First-principles data

compound	case	method	remark	shortest C-Mo distance (adsorbate C, surface Mo) [Å]	longest C-H bond length in the adsorbate [Å]
CH3 adsorbed on the Mo(321) surface precovered with 3.0 × 10^14 (CH3)3CN/cm²	supercell area of 1.67 nm²	rev-vdW-DF2	the layer has a lower arrangement that the search missed; the search may have missed a lower arrangement of the layer	2.26	1.12